Computed values

gas-phase reaction Mo(PhEt)2 → Mo(PhEt) + PhEt, PhEt: ethylbenzene; a collision-limit estimate on CCSD(T)//PBE0-D3(BJ) with Lindemann falloff (remark: not checked against measurements); log10 of the upper-bound rate coefficient in s⁻¹ (300 °C, 100 Pa N2 buffer gas) -13.8
amorphous In-Ga-Zn-O (In:Ga:Zn = 3:1:2), O atom (bonded to 2 In and 1 Zn; to 3 In and 1 Zn without the defect; 2.58 Å from the defect) at an O vacancy (charge 0; the missing O was bonded to 2 In and 1 Ga; nearest metals Ga at 1.5 Å, In at 1.8 Å, In at 2.5 Å, Ga at 3.4 Å and Zn at 3.5 Å); r2SCAN meta-GGA (remark: not checked against measurements; a learned potential made the glass; with the core hole its sign may differ); O 1s binding energy shift without final-state effects, relative to the O average in the defect-free film -0.73 eV; ΔEB(O 1s, initial state) with respect to the same site in the defect-free cell -0.03 eV
4H-SiC in P63mc, Ni on Si's site, 4H polytype, charge -1, spin 3/2, on the hexagonal site of Si, about C3v symmetry, nucleus: C with 4 Si at 1.88 to 1.90 Å, 4.77 Å from the atom with the most spin, mean of 3 alike; r²SCAN on HSE06 geometries; site spin magnetisation (Voronoi-cell integration) 0.014 electrons
initially bare β-Si3N4(10-10), after adsorbing 9.1 Cl per nm², reaction 1/2 Cl2(g) → Cl(surface), 1.32 nm² cell; rev-vdW-DF2//r²SCAN+rVV10 (remark: not checked against measurements; a rebuilt layer, which a real surface needn't reach); coverage-averaged reaction energy, 0 → this coverage -1.59 eV; ΔEr averaged over the coverage interval starting at 6.0 nm⁻² and ending at this coverage -0.52 eV